Simulation summary

Ag₂Au₇Al₂ (Imm2) was studied in r²SCAN, where its density equals 14.4 g/cm³.
NiRhPt6 (P4/mmm) was studied in r²SCAN, where its density equals 18.9 g/cm³.
Within r2SCAN+rVV10, Ag2MgAsSe4 (I-4) (remark: elastically unstable) is found to have a density of 5.00 g/cm³.
Within r²SCAN, Mg2PdAu2 (C2/m) (remark: elastically unstable) is found to have a density of 10.9 g/cm³.